Simulation summary

When PdGaO2 in R-3m is calculated with phonons alone in r2SCAN, at 300 K, the electron mean free path λ at 300 K (r2SCAN) is 42.9 nm.

We ran r²SCAN on the (110) surface of CrAlSi in I4mm and found that its surface energy γ is 1.43 J/m^2.

We ran r²SCAN on CuAl5O8 (100) in F-43m and found that its ionization energy is 3.07 eV.

When spinel ZnGa2O4 in Fd-3m is calculated with GLLB-SC, the computed Eg,dir − Eg (GLLB-SC) is 0.11 eV.

When LiCaSbSiO6 in P42/n is calculated with r²SCAN, the density is 4.98 g/cm^3, the E_compound − E_competing phases is 161 meV/atom and the E_coh is 5.18 eV atom⁻¹.

When Ge3SeS2 in P2_1/m is calculated with r2SCAN+rVV10, the ΔHf is -0.25 eV atom⁻¹.

When CuZn in P-6m2 is calculated with r2SCAN+rVV10, the magnetization M is 0.00 μB per atom.

We ran r2SCAN+rVV10 on LuNbO3 in P2_1 and found that its magnetization M is 0.00 μB per atom.

We ran r²SCAN on Ti3Fe2Ru in P-3m1 and found that its volume is 13.3 Å³/atom.

We ran Boltzmann transport with scattering in proportion to the density of states (r2SCAN's bands fitted to HSE06's, with spin-orbit coupling) on PtN2 in Pa-3 (temperature: 600, bands: hse06, doping: 21) and found that its n-type Seebeck coefficient S (n = 10²¹ cm⁻³, T = 600 K, τ⁻¹ ∝ DOS) is -140 uV/K and its Seebeck coefficient at 600 K and a hole concentration of 10²¹ cm⁻³ with a scattering rate proportional to the density of states is 60 uV/K.

When RbMnP in P4/nmm is calculated with r2SCAN+rVV10, the density is 3.95 g/cm^3, the E_compound − E_competing phases is -106 meV/atom and the E_coh is 3.27 eV atom⁻¹.

We ran HSE on LiMg11HgAu5Al6O24 in P-1 and found that its computed smallest direct band-gap energy Eg,dir is 2.52 eV and its bandgap calculated with spin–orbit coupling (SOC) is 2.25 eV.